Calculated properties

formula; theory; remark; result
Fm-3m Ir(111) on P-6m2 MoP(10-10); r2SCAN+rVV10; -; "work per unit area to separate the interface into two free surfaces 4.11 J/m^2; shortest interfacial contact distance 2.24 angstrom; work function of Ir minus that of MoP 0.223 eV"
Pnma Ni2Si(101) on P63/mmc WS2(0001); r2SCAN+rVV10; this method failed a lab check: work of separation; work per unit area to separate the interface into two free surfaces 0.955 J/m^2
In (101)–CeO2 (111) (fluorite type) interface; r2SCAN+rVV10; this method failed a lab check: a work of adhesion's change between two substrates; "reversible work per unit area to separate the interface into two free surfaces 0.920 J/m^2; effective work of adhesion min(W_sep, 2γ_metal) 0.921 J/m^2; Young contact angle θY 38.5 deg"
P63/mmc Er(0001) on P63/mmc MoS2(0001); r2SCAN+rVV10; this method failed a lab check: work of separation; work per unit area to separate the interface into two free surfaces 1.83 J/m^2
R-3m KYS2(10-11) on P63/mmc MoTe2(0001), fit 2; r2SCAN+rVV10; -; "work per unit area to separate the interface into two free surfaces 0.233 J/m^2; shortest interfacial contact distance 3.34 angstrom; interface dipole potential step ΔV -0.806 eV"
P63/mmc BaAgP(0001) on I4/mmm Sm2O2Te(103); r2SCAN+rVV10; -; "work per unit area to separate the interface into two free surfaces 0.431 J/m^2; shortest interfacial contact distance 2.69 angstrom; interface dipole potential step ΔV -0.984 eV"
orthorhombic LaScO3 (001) on top of cubic Ge (110), fit 2; r2SCAN+rVV10; -; "work per unit area to separate the interface into two free surfaces 1.35 J/m^2; shortest interfacial contact distance 1.92 angstrom; interface dipole potential step ΔV -1.81 eV"
orthorhombic Sr3As4 (010) on top of rhombohedral Ba2NF (0001); r2SCAN+rVV10; -; "work per unit area to separate the interface into two free surfaces 0.785 J/m^2; shortest interfacial contact distance 2.29 angstrom; interface dipole potential step ΔV 0.571 eV"
bilayer PdS2; r2SCAN+rVV10; this method failed a lab check: work of separation; energy per unit area required to separate the layers 0.407 J/m^2
cubic Li2S (111) on top of hexagonal MoSe2 (0001); r2SCAN+rVV10; -; "work per unit area to separate the interface into two free surfaces 0.314 J/m^2; shortest interfacial contact distance 2.93 angstrom; interface dipole potential step ΔV -0.327 eV"
tetragonal ZnIn2Te4 (001) on top of tetragonal AlInP2 (001) [zincblende (100)], fit 2; r2SCAN+rVV10; -; "work per unit area to separate the interface into two free surfaces 0.824 J/m^2; shortest interfacial contact distance 2.54 angstrom; interface dipole potential step ΔV 0.0283 eV"
trigonal BaZnO2 (01-12) on top of cubic BaSnO3 (100), fit 2; r2SCAN+rVV10; -; "work per unit area to separate the interface into two free surfaces 1.94 J/m^2; shortest interfacial contact distance 2.00 angstrom; interface dipole potential step ΔV -0.702 eV"